{"compound": "rhombohedral BaSrF2I2", "space_group": "R-3m, no. 166", "method": "PBEsol", "harmonic average of the effective mass of holes over crystal directions [m_0]": 0.745}
{"compound": "Sc2O2S", "space_group": "I4/mmm", "method": "PBEsol", "lowest optical-branch frequency at the BZ center (negative for an imaginary mode) [cm^-1]": -68.17}
{"compound": "GeO", "system": "freestanding sheet", "method": "WC", "conduction band minimum below the vacuum level [eV]": 3.45}
{"compound": "orthorhombic TiNbGe4", "space_group": "F222, no. 22", "system": "at 5 GPa", "method": "PET-OMAD-S (machine-learned potential)", "volume per atom [Å3/atom]": 15.1}
{"compound": "tetragonal NaSb", "space_group": "P4/mmm, no. 123", "system": "lattice fixed to that of NaBi", "method": "PBE+D3", "remark": "without LO-TO splitting", "highest optical phonon frequency at Γ [cm^-1]": 151}
{"compound": "EuVSi3", "space_group": "P63/mmc", "method": "PBE+U", "magnetic moment per atom [μ_B/atom]": 0.00}
{"compound": "tetragonal YPbPSe", "space_group": "P4/mmm, no. 123", "system": "lattice fixed to that of YPbPS", "method": "MACE-MPA-0 (machine-learned potential)", "second-order elastic constant C44 [GPa]": 19.53, "Hill-averaged Poisson ratio": 0.310, "speed of sound (longitudinal, polycrystalline) [km/s]": 4.285, "polycrystalline shear wave velocity [km/s]": 2.250, "Debye temperature from elastic wave velocities [K]": 256.8}
{"compound": "tetragonal Mg2ZrTiO6", "space_group": "P4/mmm, no. 123", "method": "LDA", "calculated band-gap energy [eV]": 0.97}
{"compound": "trigonal Ni2AgSn2", "space_group": "P3m1, no. 156", "method": "PBE", "calculated band-gap energy [eV]": 0.00}
{"compound": "TiSnN2", "space_group": "R-3m", "system": "at 7.5 GPa", "method": "PBE", "density of states N(E) averaged over approximately EF ± 0.2 eV [states/eV per atom]": 0.172, "avg. Fermi velocity vF [10⁵ m/s]": 2.828}
{"compound": "trigonal TiCrRuN3", "space_group": "P3m1, no. 156", "system": "at 6 GPa", "method": "PBEsol", "density of states N(E) averaged over approximately EF ± 0.2 eV [states/eV per atom]": 0.245, "spin polarisation near the Fermi level [%]": 23.23, "largest atomic spin magnetic moment [μ_B]": 2.588}
{"compound": "In2GaAlN4", "space_group": "Pm", "system": "-1% uniaxial strain along [010]", "method": "PBEsol", "conduction-band effective mass [m_0]": 0.10}